First-principles data

triclinic AgMgF6 (silver magnesium fluoride) (space group P-1, no. 2); r2SCAN meta-GGA; heat of formation: -2.00 eV atom⁻¹
trigonal WNiP8 (tungsten nickel phosphide) (space group P-31c, no. 163); r2SCAN meta-GGA; ρλ product along the least favorable axis: 63.9 ×10⁻¹⁶ Ω m²
FeNbTe4 (space group Pmn21); HSE06 hybrid DFT; calculated E_g: 0.00 eV
tetragonal BrInO3Sr2 (space group P4/nmm, no. 129); r2SCAN+rVV10; E(VB) − E(VB−1): 0.00 eV
monoclinic MnPdCu4 intermetallic (space group C2/m, no. 12); r2SCAN meta-GGA; n(Mn 3d) per atom summed over filled states: 5.5; centroid of the occupied Mn 3d PDOS (E_F = 0): -3.36 eV; n(Pd 4d) per atom summed over filled states: 9.5; centroid of the occupied Pd 4d PDOS (E_F = 0): -3.36 eV; n(Cu 3d) per atom summed over filled states: 9.8; centroid of the occupied Cu 3d PDOS (E_F = 0): -3.00 eV
monoclinic FrLuF4 (francium lutetium fluoride) (space group C2/c, no. 15); r2SCAN shifted to the HSE06 gap; n(589 nm) at 57° from the a axis: 1.47; refractive index along the b axis at 589 nm: 1.48; index of refraction at 589 nm for light polarized 24° from the c-axis: 1.49
C12H11NO7 (space group P-1); r2SCAN+rVV10 shifted to the HSE06 gap; n(589 nm) at 29° from the a axis: 1.56; index of refraction at 589 nm for light polarized 45° from the c-axis: 1.82; index of refraction at 589 nm for light polarized 47° from the c-axis: 1.93
monoclinic KRbS4Sb2 (space group C2, no. 5); r2SCAN+rVV10; shear elastic modulus: 7.0 GPa; Young modulus: 18.7 GPa; Poisson's ratio: 0.34; crystal density: 3.41 g/cc; hydrostatic bulk modulus: 16.7 GPa; A^U: 14